First-principles data

crystal	symmetry	case	method	remark	result
dissociation of adsorbed MoF5 into adsorbed MoF4 and F on NH-precovered Mo(110) (10.7 NH per nm²)	-	1.12 nm² cell	rev-vdW-DF2	this method missed its lab check on clean surfaces' barriers; the barrier may be too high, as the path starts above the reactants' lowest state; the saddle has no imaginary mode on a rigid slab; the layer rearranges into a higher form than its reference, and a lower one may exist	ETS relative to the gas-phase reactant -1.96 eV; ΔΔE_TS (covered − clean, each vs. gas phase) 1.94 eV
NiSi (nickel silicide)	Pnma	randomly distributed substitutional F on Si sites, 12.0 per 100 lattice sites, or 24% of the Si sites	PBEsol	the lattice partly rebuilt itself on relaxing; a cell changed shape, which a film might not allow; not fully relaxed	density of states at the Fermi level 0.40 states/(eV atom)
α-cristobalite SiO2(101) with a single-silanol density of 4.9 nm⁻²	-	band of the bend of OH bonded to Si (the highest in wavenumber of 3 such; one mode per cell) at the reacting site after the step O-H* + RuCpEt(CO)2 → O-Ru(C5H5)(CO)2* + C2H6, 1.6 nm² cell	r2SCAN+rVV10	such values missed their lab check in r2SCAN+rVV10; the product may have lower forms	band position (harmonic approximation) 1091 cm⁻¹; ν̃_harm with H replaced by ²H 818 cm⁻¹
4H-SiC	P6_3mc	Ga(Si)-F(C), 4H polytype, charge +1, spin 1/2, on the hexagonal site of Si and the quasi-cubic site of C, about C1 symmetry, nucleus: F with 2 Si at 1.87 to 1.88 Å, part of the defect, 2.57 Å from the atom with the most spin	PBEsol on HSE06 geometries	this charge is never the stable one; in a test radical the isotropic part was over 25% off the all-electron value	¹⁹F isotropic hfc constant 1717 MHz; ¹⁹F dipolar hyperfine coupling T (A∥ = A_iso + 2T) 51.8 MHz
Ge	Fd-3m	ordered substitutional alloy with S occupying 1/16 of the Ge sites, neutral Ge15S cell of symmetry F-43m, in shear on (111) along [11-2], other stresses relaxed	RPBE	-	shear component of the Cauchy stress at an imposed shear strain of 21% 3.30 GPa; shear component of the Cauchy stress at an imposed shear strain of 24.5% 3.46 GPa; shear component of the Cauchy stress at an imposed shear strain of 26.5% 3.50 GPa; shear component of the Cauchy stress at an imposed shear strain of 28% 3.48 GPa; shear component of the Cauchy stress at an imposed shear strain of 29.8% 3.38 GPa; shear component of the Cauchy stress at an imposed shear strain of 31.5% 3.12 GPa
bulk SnO2	P42/mnm	etch reaction SnO2(s) + 4 Htfac(g) → Sn(tfac)4(g) + 2 H2O(g) (tfac = trifluoroacetylacetonate)	HSE06-D3(BJ)//r2SCAN+rVV10	only r2SCAN+rVV10 has a lab check's verdict	energy of the overall reaction per atom removed 1.18 eV
fluorinated α-Al2O3(0001), θ(F) = 10.2 nm⁻²	-	ligand transfer F* + SiCl(CH3)3 → Cl* + SiF(CH3)3, which hands Cl to a top Al atom (originally bonded to 2 O and 2 F), 1.37 nm² cell	r2SCAN+rVV10	this method missed its lab check on barriers; the starting site has a lower form	activation energy from the adsorbed state 0.49 eV; TS energy relative to separated reactants -0.36 eV; energy barrier of the back reaction from the adsorbed products 0.73 eV
monoclinic HfO2	P2_1/c	S(O)-Ca(Hf), charge +2, on the O site with 3 Hf at 2.04 to 2.14 Å, atom: Ca with 6 O at 2.13 to 2.34 Å and 1 S at 2.82 Å, part of the defect	r2SCAN ΔSCF	such values missed their lab check, which had only other elements	Ca 2p core-level shift with respect to Ca_Hf in the -2 charge state 1.79 eV; initial-state component of the Ca 2p XPS chemical shift, referenced to calcium substituting for hafnium in the -2 charge state 1.85 eV; final-state contribution to the Ca 2p core-level shift relative to Ca on the Hf site in charge state -2 -0.06 eV
vacant O site near the boundary between non-crystalline Y2O3 and non-crystalline SiO2	-	0.2 Å into the amorphous SiO2 from interface 1, at a site bonded to 2 Si + 1 Y	TASK	one site in one model; a metastable level in HSE06; the same calculation in HSE06 missed its lab check	E(+1/0) − EV, with EV of amorphous Y2O3 0.04 eV
Ti(CH3)Cl3 adsorbed on the Al-terminated Al3Ti(110) surface pre-covered by 10.0 Cl nm⁻²	-	1.4 nm² cell	r2SCAN+rVV10//rev-vdW-DF2	the same calculation in rev-vdW-DF2 missed its lab check on clean surfaces; the surface itself rearranges; an adsorbed state may be short-lived; the layer has a lower arrangement that the search missed; may include a further rebuilding of the surface; the clean surface was searched harder than the layer; it binds differently on the clean surface	change in E_ads with respect to the pristine surface (positive = less strongly bound) 1.89 eV
Al8SbAs7	F-43m	C(Sb), an ordered alloy	r2SCAN with HSE06 band edges	this method missed its lab check	highest stable charge state 0.00 e; lowest value of q among the stable charge states -1 e
monoclinic ZrO2	-	V(O)-Sr(Zr), charge +1, spin 1/2, on the O site with 3 Zr at a mean 2.09 Å, about C1 symmetry, nucleus: Zr with 7 O at 2.03 to 2.26 Å, 2.17 Å from the atom with the most spin	HSE06	this charge is never the stable one; the isotropic part is numerically unsure by about 3 MHz; the isotropic part lacks core polarization	zirconium-91 principal hyperfine coupling (smallest in magnitude) 1.31 MHz; intermediate-magnitude principal value of the ⁹¹Zr hyperfine tensor 1.48 MHz; ⁹¹Zr principal hyperfine coupling constant of largest magnitude -6.04 MHz
hexagonal La2O3	-	Y(La)-Ge(La), charge +1	r²SCAN	-	avg. Bader charge (2 La sites, 3.6 Å from defect center) 2.12 e; Bader charge of one O atom 4.1 Å from the defect center -1.45 e; Bader charge of one O atom 4.4 Å from the defect center -1.40 e; Bader charge of one O atom 5.0 Å from the defect center -1.36 e; Bader charge of one O atom 5.2 Å from the defect center -1.40 e
2H-AlN	-	Na(Al), charge +2, spin 1, about C3v symmetry	HSE06	such values missed their lab check; the ground state is unsure; may be spin-contaminated; not corrected for spin contamination	ZFS parameter D (spin-spin only) 4871 MHz; magnitude of the spin-spin contribution to the fine-structure parameter E 0.00 MHz
near-interface interstitial O atom in the Al2O3-on-Al0.25Ga0.75N(0001) stack	-	4.8 Å into the Al0.25Ga0.75N from interface 1, the Ga face, (0001), of Al0.25Ga0.75N against Al2O3, bonded to 2 Al + 2 Ga at charge +2, bonded to 3 Al at charge -2	HISS	one site in one model; includes a wider rearrangement of the stack; the defect moves or rebonds away from this site; the same calculation in HSE06 missed its lab check	ε(+2/0) − E_VBM, Al0.25Ga0.75N 1.60 eV; ε(0/-2) − E_VBM, Al0.25Ga0.75N 3.59 eV
cubic SrTiO3	Pm-3m	Au(Ti)	DD-RSH-CAM	spin-orbit coupling matters here, and is left out; less sure for a partly filled d or f shell	ε(−1/+1) − Ev 2.14 eV; Ec − ε(−1/+1) 2.12 eV